Calculated properties

rev-vdW-DF2 predicts that the reaction Ni(CH2CHCH2)2* + H* → Ni(CH2CHCH2)* + CH3CHCH2* on Si-terminated NiSi2(111) precovered with 7.8 H per nm² (1.15 nm² cell) (remark: this method missed its lab check on clean surfaces' barriers; the layer rearranges into a higher form than its reference, and a lower one may exist; the barrier may be too low, as DFT didn't follow the whole path; DFT didn't follow the whole path) has an E<sub>TS</sub> − E<sub>IS</sub>, with the reactants adsorbed separately as the initial state of 0.38 eV.
r2SCAN+rVV10 gives an α-In<sub>2</sub>Se<sub>3</sub>-type In<sub>2</sub>S<sub>3</sub> bilayer with AcBbA BcCaB stacking and the fourfold-coordinated cations of both layers next to the interface (under +4% biaxial strain, stacking listed bottom to top, anions in uppercase) (remark: not checked against measurements) a calculated band gap E<sub>g</sub> of 1.06 eV.